DFT results

When LaCoH5 in Immm (at 8 GPa) is calculated with DFT-r2SCAN, the density of states N(E) averaged over approximately E_F ± 0.2 eV is 0.098 states/eV per atom.
When Al6Ge5 in R-3c, No. 167 is calculated with DFT-r2SCAN, the direction-averaged hole mass m_h (harmonic mean) is 0.312 m_0, the Hill shear modulus is 50.12 GPa, the Hill Young's modulus E_H is 123.0 GPa, the elastic tensor component C11 is 141.2 GPa and the elastic tensor component C12 is 38.79 GPa.
We ran HSEsol on SeOI2 in Pmmn, No. 59 and found that its calculated band gap is 1.76 eV.
We ran TPSS on RbTlAu2I4 in I222, No. 23 (remark: doubtful: it includes the strain energy of another functional's geometry) and found that its E_f is -0.60 eV/atom.
We ran DFT-r2SCAN on Zn3CdHgSeTe4 in Pm (-3% uniaxial strain along [010]) and found that its mean atomic volume is 29.6 Å^3/atom.
We ran DFT-r2SCAN on KTlO in C2/m, No. 12 (+1.6% strain applied along the [100] axis) and found that its calculated band gap is 1.48 eV.
When Cd3Hg2Zn3S8 in P3m1, No. 156 (-1% strain applied along the [0001] axis) is calculated with DFT-r2SCAN, the mean atomic volume is 23.2 Å^3/atom.
When Zr2BAs in Cmcm, No. 63 is calculated with DFT-r2SCAN, the calculated density is 6.578 g cm⁻³, the mean NN distance is 2.505 angstrom, the unit-cell parameter a is 3.710 angstrom, the b is 20.79 angstrom, the c-axis length is 3.512 angstrom and the average nearest-neighbor distance at the 6-coordinate As site is 2.739 angstrom.
When TaRu4 in I4/m, No. 87 is calculated with RPA@r2SCAN, the E_f is -0.08 eV/atom.
When La4PdPt3Si4 in C2, No. 5 (-1% equibiaxial strain in (001)) is calculated with DFT-PBEsol, the mean atomic volume is 21.4 Å^3/atom.
When Zr6CrSb2 in P-62m, No. 189 is calculated with PET-OMat-S (machine-learned potential), the mean atomic volume is 21.6 Å^3/atom.
When Sc2GeO4 in Fd-3m, No. 227 is calculated with optB88-vdW, the calculated band gap is 2.07 eV.
When InGa3P2Sb2 in Cmm2 is calculated with B3PW91, the mean atomic volume is 25.9 Å^3/atom.
When Al4Se4TeS in Pmm2, No. 25 (-3% equibiaxial strain in (100)) is calculated with DFT-r2SCAN (remark: doubtful), the CBM effective mass is 0.36 m_0.
We ran DFT-PBEsol on Sn2Cd2Se3Te in C2/m, No. 12 (remark: without LO-TO splitting) and found that its highest-frequency Γ mode without LO–TO splitting is 145 cm^-1.
When C2H6Hg in P21/c, No. 14 (at p = 0.5 GPa) is calculated with DFT (LDA) (remark: doubtful), the direction-averaged hole mass m_h (harmonic mean) is 2.409 m_0.